Relaxed structures from a DFT study of interstitial Mn at the perfect screw dislocation in Si (Fd-3m)

They can include metastable forms and reference structures, such as a clean host or a free molecule. Learned potentials proposed many of the starting structures, and made any amorphous part.

The defect in the dipole's cell (MnSi576, net moment 5 μB), relaxed in r2SCAN:
577
Lattice="20.3435 -18.8596 1.9249 19.8426 18.8596 -1.9245 0 0 15.3992" pbc="T T T"
Si 28.895 9.819 -0.969
Si 26.661 9.081 -0.75
Si 13.294 8.961 -0.654
Si 24.425 5.974 -0.585
Si 13.286 6.605 -0.61
Si 22.197 9.853 -0.552
Si 24.416 13.012 -0.58
Si 17.765 5.881 -0.468
Si 19.982 6.691 -0.472
Si 19.977 9.047 -0.497
Si 15.512 9.772 -0.533
Si 15.511 12.131 -0.485
Si 22.193 12.21 -0.487
Si 17.728 12.938 -0.428
Si 17.788 3.527 -0.345
Si 17.712 15.293 -0.294
Si 19.92 16.11 -0.285
Si 39.058 0.392 0.019
Si 19.852 18.461 -0.038
Si 5.599 0.443 0.082
Si 28.756 0.546 0.21
Si 13.503 -2.813 0.34
Si 5.489 2.787 0.361
Si 34.525 3.474 0.385
Si 26.532 -2.527 0.462
Si 32.305 2.655 0.501
Si 11.32 -3.702 0.632
Si 7.722 3.506 0.614
Si 11.31 -6.02 0.708
Si 7.718 5.88 0.717
Si 30.023 6.679 0.829
Si 30.028 9.036 0.909
Si 29.132 -8.983 1.008
Si 9.059 -6.683 1.035
Si 29.122 -6.585 1.018
Si 9.943 8.995 1.016
Si 27.771 6.017 1.142
Si 9.937 6.635 1.069
Si 27.758 3.699 1.198
Si 12.174 9.754 1.231
Si 25.549 9.855 1.225
Si 31.365 -5.896 1.268
Si 25.548 12.218 1.295
Si 31.283 -3.53 1.401
Si 6.765 -2.663 1.375
Si 12.207 2.671 1.351
Si 25.525 2.928 1.429
Si 14.415 5.841 1.356
Si 16.635 6.647 1.437
Si 23.318 6.73 1.369
Si 16.632 9.004 1.404
Si 23.317 9.082 1.356
Si 18.851 9.811 1.432
Si 14.396 12.915 1.433
Si 4.548 -3.484 1.5
Si 14.426 3.483 1.486
Si 21.101 5.92 1.458
Si 18.844 12.166 1.488
Si 21.061 12.973 1.466
Si 33.537 -2.794 1.608
Si 10.284 -0.551 1.597
Si 18.908 2.747 1.611
Si 21.117 3.566 1.571
Si 21.033 15.326 1.612
Si 25.408 0.615 1.683
Si 33.46 -0.447 1.841
Si 23.291 -0.331 1.825
Si 16.773 -0.427 1.933
Si 12.405 0.348 1.874
Si 2.199 0.42 1.909
Si 18.976 0.398 1.867
Si 35.692 0.364 1.928
Si 6.677 -0.339 2.029
Si 21.157 -3.535 2.13
Si 23.316 -2.691 2.089
Si 19.159 -16.115 2.183
Si 21.371 -15.299 2.204
Si 16.823 -2.78 2.158
Si 21.353 -12.943 2.333
Si 19.08 -6.7 2.324
Si 21.293 -5.884 2.331
Si 14.614 -3.587 2.274
Si 35.654 2.71 2.265
Si 4.363 3.574 2.288
Si 16.883 -12.217 2.368
Si 23.573 -12.14 2.413
Si 16.875 -9.86 2.416
Si 23.577 -9.78 2.444
Si 19.096 -9.055 2.375
Si 14.634 -5.941 2.408
Si 14.66 -13.022 2.456
Si 25.821 -6.615 2.545
Si 10.155 -2.775 2.502
Si 31.165 3.485 2.538
Si 12.419 -9.086 2.613
Si 25.802 -8.977 2.597
Si 12.42 -6.739 2.62
Si 28.848 0.541 2.721
Si 8.816 2.866 2.661
Si 31.158 5.85 2.68
Si 26.622 -2.503 2.893
Si 8.712 0.559 2.932
Si 28.898 9.832 2.889
Si 7.938 -5.865 3.028
Si 28.06 -5.907 3.019
Si 28.919 2.85 3.027
Si 11.067 5.838 3.066
Si 26.666 6.723 3.129
Si 26.667 9.08 3.129
Si 32.526 -6.754 3.175
Si 7.948 -3.497 3.151
Si 11.066 3.474 3.187
Si 13.291 6.627 3.245
Si 13.29 8.988 3.2
Si 24.431 5.973 3.295
Si 15.513 9.781 3.318
Si 22.193 9.847 3.302
Si 24.411 13.002 3.261
Si 26.729 -0.205 3.426
Si 24.434 3.629 3.387
Si 17.757 5.875 3.382
Si 19.975 6.686 3.379
Si 19.972 9.042 3.354
Si 15.51 12.137 3.366
Si 22.188 12.203 3.364
Si 17.726 12.945 3.425
Si 34.735 -3.588 3.487
Si 30.398 -2.803 3.494
Si 3.397 -2.715 3.484
Si 15.562 2.7 3.466
Si 22.234 2.795 3.514
Si 17.776 3.519 3.504
Si 36.943 -2.778 3.568
Si 17.703 15.301 3.562
Si 19.911 16.114 3.572
Si 3.242 -0.375 3.824
Si 20.091 -0.385 3.818
Si 36.877 -0.424 3.797
Si 15.601 0.358 3.811
Si 22.277 0.445 3.763
Si 39.084 0.391 3.841
Si 19.834 18.464 3.837
Si 28.29 -3.698 3.938
Si 24.615 -3.492 3.927
Si 13.378 -0.461 3.921
Si 5.407 0.437 3.9
Si 32.492 0.36 3.89
Si 22.496 -16.091 4.102
Si 18.031 -15.339 4.139
Si 17.935 -3.564 4.104
Si 20.136 -2.736 4.061
Si 17.974 -5.919 4.244
Si 13.488 -2.804 4.194
Si 30.372 -0.539 4.193
Si 5.474 2.794 4.213
Si 18.011 -12.982 4.273
Si 24.691 -12.934 4.34
Si 20.232 -12.173 4.265
Si 20.228 -9.814 4.302
Si 22.452 -9.006 4.348
Si 15.757 -6.723 4.322
Si 22.442 -6.643 4.284
Si 34.523 3.494 4.251
Si 13.544 -12.238 4.426
Si 15.761 -9.08 4.357
Si 24.669 -5.832 4.385
Si 11.257 -3.526 4.449
Si 32.301 2.688 4.387
Si 26.915 -12.163 4.521
Si 13.543 -9.885 4.492
Si 26.929 -9.811 4.543
Si 11.268 -5.9 4.545
Si 7.66 3.678 4.503
Si 7.678 5.995 4.588
Si 30.025 6.649 4.67
Si 30.023 9.013 4.752
Si 29.188 -9.168 4.861
Si 29.221 -6.851 4.873
Si 9.053 -6.665 4.894
Si 9.941 6.615 4.943
Si 9.967 8.957 4.913
Si 27.809 5.877 4.999
Si 31.448 -6.053 5.114
Si 27.833 3.497 5.071
Si 12.186 9.746 5.121
Si 25.533 9.875 5.074
Si 25.532 12.228 5.149
Si 6.772 -2.695 5.196
Si 12.212 2.646 5.231
Si 14.411 5.83 5.207
Si 23.311 6.726 5.23
Si 23.312 9.08 5.214
Si 31.606 -3.731 5.257
Si 4.551 -3.501 5.339
Si 25.594 2.797 5.267
Si 14.431 3.468 5.341
Si 21.094 5.918 5.31
Si 16.632 6.644 5.289
Si 16.63 9.003 5.255
Si 18.851 9.812 5.283
Si 18.847 12.169 5.338
Si 14.411 12.906 5.304
Si 21.065 12.979 5.316
Si 21.111 3.563 5.423
Si 33.729 -2.807 5.47
Mn 26.203 -2.039 5.481
Si 25.68 0.437 5.539
Si 8.688 0.529 5.453
Si 18.9 2.746 5.459
Si 21.04 15.335 5.461
Si 6.57 -0.372 5.734
Si 16.773 -0.43 5.736
Si 23.444 -0.358 5.684
Si 33.678 -0.444 5.72
Si 18.96 0.395 5.694
Si 2.197 0.419 5.809
Si 35.839 0.373 5.784
Si 12.296 0.32 5.867
Si 19.168 -16.118 6.026
Si 21.38 -15.309 6.048
Si 21.328 -3.53 5.977
Si 16.817 -2.781 6.005
Si 23.588 -2.71 5.958
Si 14.609 -3.593 6.122
Si 35.683 2.712 6.108
Si 4.359 3.575 6.143
Si 21.358 -12.953 6.179
Si 16.889 -12.206 6.221
Si 19.108 -9.043 6.226
Si 19.101 -6.686 6.177
Si 14.632 -5.947 6.25
Si 21.326 -5.882 6.187
Si 14.667 -13.009 6.318
Si 23.577 -12.153 6.26
Si 16.885 -9.848 6.268
Si 23.573 -9.796 6.288
Si 12.41 -9.089 6.435
Si 25.803 -9.021 6.432
Si 12.409 -6.732 6.422
Si 25.81 -6.656 6.369
Si 28.24 -3.716 6.409
Si 8.823 2.748 6.372
Si 31.127 3.476 6.425
Si 10.158 -2.885 6.494
Si 31.138 5.847 6.541
Si 28.074 -6.031 6.712
Si 30.385 -0.608 6.704
Si 28.893 9.811 6.73
Si 10.264 -0.581 6.775
Si 7.919 -5.861 6.887
Si 11.053 5.82 6.931
Si 26.658 6.715 6.926
Si 26.659 9.067 6.947
Si 7.913 -3.497 7.03
Si 28.916 2.739 7.033
Si 11.033 3.458 7.023
Si 32.542 -6.762 7.085
Si 30.382 -2.921 7.051
Si 24.446 5.909 7.119
Si 13.287 6.597 7.098
Si 13.3 8.95 7.06
Si 24.413 13.014 7.121
Si 24.46 3.543 7.217
Si 17.761 5.883 7.235
Si 19.978 6.692 7.231
Si 19.973 9.048 7.207
Si 15.515 9.768 7.176
Si 22.193 9.857 7.154
Si 15.518 12.125 7.228
Si 22.189 12.213 7.218
Si 3.415 -2.716 7.327
Si 15.575 2.709 7.324
Si 22.239 2.761 7.345
Si 17.732 12.938 7.28
Si 34.781 -3.601 7.391
Si 17.783 3.529 7.356
Si 17.724 15.292 7.432
Si 19.927 16.113 7.43
Si 36.968 -2.778 7.457
Si 20.074 -0.401 7.639
Si 26.687 -0.419 7.606
Si 32.41 0.317 7.596
Si 15.726 0.367 7.649
Si 22.278 0.408 7.577
Si 13.563 -0.451 7.737
Si 3.371 -0.372 7.683
Si 36.882 -0.427 7.7
Si 39.068 0.395 7.718
Si 19.854 18.464 7.666
Si 5.596 0.444 7.782
Si 17.965 -3.562 7.931
Si 20.191 -2.75 7.881
Si 22.49 -16.087 7.963
Si 18.049 -15.329 7.985
Si 24.697 -3.528 7.974
Si 13.492 -2.811 8.041
Si 28.784 0.516 7.962
Si 18.02 -12.977 8.12
Si 20.239 -12.172 8.111
Si 22.453 -6.66 8.138
Si 17.972 -5.917 8.089
Si 26.937 -2.74 8.141
Si 5.487 2.788 8.062
Si 34.529 3.474 8.088
Si 24.693 -12.93 8.2
Si 20.232 -9.817 8.15
Si 15.757 -9.079 8.206
Si 22.455 -9.016 8.197
Si 15.751 -6.722 8.17
Si 24.683 -5.875 8.244
Si 32.31 2.648 8.209
Si 13.528 -12.229 8.28
Si 13.528 -9.865 8.339
Si 11.311 -3.704 8.332
Si 7.719 3.508 8.316
Si 26.909 -12.135 8.419
Si 26.918 -9.786 8.419
Si 11.306 -6.022 8.408
Si 7.714 5.882 8.422
Si 30.017 6.666 8.529
Si 30.023 9.026 8.607
Si 29.168 -9.099 8.701
Si 29.188 -6.753 8.693
Si 9.055 -6.689 8.734
Si 27.765 5.993 8.839
Si 9.933 6.633 8.795
Si 9.938 8.992 8.754
Si 27.754 3.67 8.898
Si 12.172 9.747 8.942
Si 25.548 9.849 8.92
Si 31.393 -5.934 8.961
Si 23.321 9.064 9.048
Si 25.547 12.214 8.992
Si 31.415 -3.561 9.088
Si 6.76 -2.661 9.076
Si 12.203 2.675 9.062
Si 25.572 2.765 9.147
Si 14.413 5.841 9.065
Si 16.633 6.648 9.141
Si 23.325 6.703 9.055
Si 16.631 9.004 9.113
Si 18.849 9.813 9.137
Si 14.39 12.91 9.143
Si 4.542 -3.483 9.202
Si 14.423 3.484 9.19
Si 21.104 5.906 9.151
Si 18.843 12.168 9.196
Si 21.058 12.979 9.17
Si 33.627 -2.808 9.298
Si 10.28 -0.55 9.295
Si 18.91 2.738 9.303
Si 21.122 3.548 9.26
Si 21.034 15.331 9.324
Si 25.498 0.395 9.441
Si 33.491 -0.461 9.541
Si 23.327 -0.39 9.547
Si 16.77 -0.431 9.626
Si 2.2 0.423 9.612
Si 12.399 0.351 9.577
Si 18.974 0.387 9.557
Si 35.71 0.363 9.628
Si 6.674 -0.337 9.729
Si 21.301 -3.543 9.844
Si 16.826 -2.784 9.836
Si 23.523 -2.73 9.845
Si 19.163 -16.114 9.882
Si 21.373 -15.3 9.903
Si 21.352 -12.946 10.032
Si 19.095 -6.697 10.022
Si 21.315 -5.893 10.032
Si 14.615 -3.59 9.96
Si 35.66 2.708 9.966
Si 4.364 3.579 9.99
Si 16.886 -12.216 10.068
Si 23.571 -12.146 10.112
Si 16.88 -9.858 10.115
Si 23.572 -9.789 10.144
Si 19.103 -9.054 10.073
Si 14.632 -5.944 10.104
Si 14.662 -13.023 10.157
Si 25.805 -6.64 10.234
Si 10.147 -2.775 10.199
Si 31.154 3.479 10.245
Si 12.415 -9.091 10.311
Si 25.794 -8.992 10.297
Si 12.418 -6.743 10.318
Si 28.092 -3.563 10.344
Si 8.814 2.868 10.363
Si 31.153 5.845 10.381
Si 28.044 -5.912 10.522
Si 28.793 0.543 10.486
Si 8.71 0.561 10.632
Si 28.895 9.828 10.586
Si 7.935 -5.868 10.726
Si 28.903 2.855 10.745
Si 7.943 -3.499 10.848
Si 11.06 5.85 10.786
Si 26.662 6.717 10.82
Si 26.664 9.074 10.823
Si 32.523 -6.762 10.886
Si 11.061 3.482 10.9
Si 13.283 8.993 10.912
Si 30.27 -2.811 11.006
Si 24.438 5.935 10.974
Si 13.288 6.631 10.953
Si 19.976 9.037 11.05
Si 15.507 9.783 11.026
Si 22.195 9.845 10.99
Si 24.413 13.001 10.958
Si 24.446 3.58 11.061
Si 17.759 5.87 11.079
Si 19.977 6.681 11.071
Si 15.5 12.14 11.077
Si 22.192 12.201 11.058
Si 17.718 12.947 11.131
Si 34.721 -3.594 11.221
Si 3.399 -2.713 11.19
Si 15.561 2.696 11.162
Si 22.234 2.775 11.202
Si 17.776 3.514 11.196
Si 36.93 -2.782 11.292
Si 26.747 -0.358 11.339
Si 17.688 15.303 11.28
Si 19.902 16.115 11.283
Si 3.243 -0.372 11.527
Si 20.081 -0.399 11.504
Si 36.878 -0.427 11.505
Si 15.596 0.354 11.504
Si 22.268 0.425 11.452
Si 39.084 0.391 11.546
Si 19.832 18.465 11.542
Si 13.374 -0.464 11.617
Si 32.495 0.349 11.574
Si 5.407 0.441 11.602
Si 20.132 -2.752 11.716
Si 22.498 -16.088 11.804
Si 18.035 -15.34 11.839
Si 17.93 -3.571 11.773
Si 30.374 -0.566 11.834
Si 17.973 -5.924 11.937
Si 24.635 -3.49 11.859
Si 13.483 -2.807 11.881
Si 5.476 2.8 11.915
Si 34.519 3.488 11.948
Si 18.011 -12.984 11.973
Si 24.691 -12.927 12.043
Si 20.231 -12.176 11.966
Si 20.225 -9.819 12.003
Si 15.756 -6.727 12.017
Si 22.442 -6.656 11.989
Si 13.541 -12.242 12.126
Si 15.759 -9.083 12.054
Si 22.448 -9.015 12.051
Si 24.664 -5.847 12.096
Si 11.253 -3.527 12.142
Si 26.851 -2.667 12.076
Si 32.297 2.679 12.082
Si 26.915 -12.15 12.225
Si 13.54 -9.889 12.19
Si 26.916 -9.795 12.247
Si 11.266 -5.901 12.242
Si 7.662 3.686 12.205
Si 7.676 6.005 12.288
Si 30.022 6.656 12.37
Si 29.142 -9.048 12.544
Si 29.144 -6.687 12.529
Si 30.022 9.018 12.45
Si 9.052 -6.668 12.591
Si 9.921 6.68 12.64
Si 9.923 9.049 12.606
Si 27.803 5.895 12.7
Si 31.402 -6.028 12.795
Si 27.803 3.523 12.778
Si 12.162 9.777 12.817
Si 25.536 9.875 12.769
Si 25.535 12.228 12.846
Si 31.393 -3.711 12.903
Si 6.776 -2.695 12.896
Si 12.216 2.641 12.93
Si 14.415 5.828 12.906
Si 23.309 6.729 12.901
Si 23.313 9.081 12.897
Si 4.558 -3.501 13.039
Si 25.557 2.83 12.993
Si 14.434 3.466 13.04
Si 21.094 5.918 13.001
Si 16.636 6.641 12.987
Si 16.634 9 12.953
Si 18.854 9.809 12.979
Si 18.849 12.167 13.035
Si 14.377 12.92 13.001
Si 21.068 12.977 13.011
Si 33.582 -2.813 13.146
Si 18.897 2.744 13.149
Si 21.105 3.565 13.106
Si 8.691 0.53 13.151
Si 25.631 0.498 13.233
Si 21.047 15.333 13.157
Si 33.654 -0.451 13.418
Si 6.573 -0.372 13.433
Si 16.764 -0.433 13.426
Si 23.419 -0.352 13.38
Si 18.949 0.393 13.379
Si 2.197 0.421 13.512
Si 35.822 0.363 13.484
Si 12.299 0.317 13.567
Si 19.168 -16.119 13.727
Si 21.38 -15.309 13.75
Si 21.212 -3.534 13.675
Si 16.802 -2.784 13.677
Si 23.396 -2.703 13.654
Si 14.6 -3.597 13.806
Si 35.676 2.705 13.806
Si 4.361 3.581 13.845
Si 21.357 -12.953 13.881
Si 16.884 -12.211 13.921
Si 19.099 -9.05 13.926
Si 19.09 -6.695 13.877
Si 14.63 -5.949 13.944
Si 21.307 -5.885 13.884
Si 14.662 -13.014 14.017
Si 23.576 -12.149 13.964
Si 16.878 -9.854 13.967
Si 23.569 -9.792 13.995
Si 12.409 -9.088 14.133
Si 25.795 -9.008 14.143
Si 12.408 -6.732 14.119
Si 25.783 -6.645 14.078
Si 8.825 2.75 14.068
Si 31.123 3.485 14.117
Si 27.951 -3.468 14.248
Si 10.164 -2.884 14.193
Si 31.137 5.855 14.237
Si 30.354 -0.577 14.349
Si 27.991 -5.839 14.379
Si 10.267 -0.581 14.475
Si 7.921 -5.861 14.585
Si 11.051 5.831 14.607
Si 26.656 6.734 14.629
Si 7.919 -3.496 14.729
Si 30.211 -2.868 14.737
Si 28.906 2.769 14.722
Si 11.035 3.466 14.711
Si 32.5 -6.728 14.777
Si 24.416 3.635 14.899
Si 3.42 -2.716 15.025
Si 15.58 2.705 15.022
Si 22.218 2.796 15.044
Si 34.681 -3.586 15.076
Si 36.901 -2.778 15.152
Si 20.047 -0.388 15.332
Si 26.577 -0.241 15.275
Si 32.38 0.326 15.283
Si 15.731 0.363 15.348
Si 22.244 0.445 15.253
Si 13.568 -0.455 15.436
Si 3.374 -0.373 15.382
Si 36.866 -0.427 15.401
Si 17.899 -3.564 15.625
Si 24.438 -3.5 15.627
Si 20.089 -2.741 15.565
Si 22.492 -16.085 15.665
Si 18.042 -15.335 15.684
Si 18.016 -12.981 15.82
Si 20.234 -12.175 15.812
Si 22.437 -6.657 15.844
Si 17.959 -5.919 15.787
Si 24.696 -12.922 15.901
Si 20.224 -9.82 15.852
Si 15.752 -9.081 15.906
Si 22.445 -9.014 15.901
Si 15.743 -6.725 15.869
Si 24.656 -5.843 15.949
Si 13.527 -12.228 15.978
Si 13.525 -9.864 16.038
Si 26.912 -12.124 16.121
Si 26.918 -9.771 16.119
